Simulation summary

r²SCAN predicts that tetragonal Ca5GeSi2 (space group I4/mcm, #140) has a ρ × λ (worst axis) of 172 ×10⁻¹⁶ Ω m².
r²SCAN predicts that HfTi5C5 (space group C2/m) has a ρ × λ (worst axis) of 27.0 ×10⁻¹⁶ Ω m².
r²SCAN predicts that orthorhombic titanium niobium boride TiNbB2 (space group Amm2, #38) has a ρ × λ (worst axis) of 19.0 ×10⁻¹⁶ Ω m².
r²SCAN predicts that orthorhombic intermetallic Ba3Ga2Al2 (space group Immm, #71) has a ρ × λ (worst axis) of 163 ×10⁻¹⁶ Ω m² and a degree of spin polarization of the current of 4 %.
r²SCAN gives Ga2Hf5N3 (space group R-3m) a ρ × λ (worst axis) of 26.4 ×10⁻¹⁶ Ω m².
r²SCAN gives hexagonal intermetallic CeZnTl (space group P63/mmc, #194) a ρ × λ (worst axis) of 58.6 ×10⁻¹⁶ Ω m².
r²SCAN predicts that monoclinic intermetallic V3GaAl (space group C2/m, #12) has a ρ × λ (worst axis) of 54.5 ×10⁻¹⁶ Ω m².
r2SCAN+U predicts that triclinic Cu2V3W(PO4)6 (space group P1, #1) has a ρ × λ (worst axis) of 394 ×10⁻¹⁶ Ω m² and a degree of spin polarization of the current of 100 %.
r²SCAN predicts that tetragonal intermetallic Y2Pt4InAl3 (space group P-4m2, #115) has a ρ × λ (worst axis) of 47.2 ×10⁻¹⁶ Ω m².
r²SCAN gives orthorhombic gold indium germanide Au4In3Ge (space group Pmm2, #25) a ρ × λ (worst axis) of 20.1 ×10⁻¹⁶ Ω m².
r2SCAN+U gives Ni5CrO4(BO3)2 (space group Pmc21) a ρ × λ (worst axis) of 914 ×10⁻¹⁶ Ω m² and a degree of spin polarization of the current of 100 %.
r²SCAN predicts that orthorhombic intermetallic ScZr2Rh (space group Immm, #71) has a ρ × λ (worst axis) of 19.7 ×10⁻¹⁶ Ω m².
r²SCAN gives orthorhombic magnesium palladium telluride MgPd4Te (space group Amm2, #38) a ρ × λ (worst axis) of 19.7 ×10⁻¹⁶ Ω m².
r²SCAN gives La2NCl (space group R-3m) a ρ × λ (worst axis) of 185 ×10⁻¹⁶ Ω m².
r²SCAN gives Pd5AuH4 (space group C2/m) a ρ × λ (worst axis) of 19.8 ×10⁻¹⁶ Ω m².
r²SCAN predicts that orthorhombic intermetallic HfNiAl3 (space group Pnma, #62) has a ρ × λ (worst axis) of 33.3 ×10⁻¹⁶ Ω m².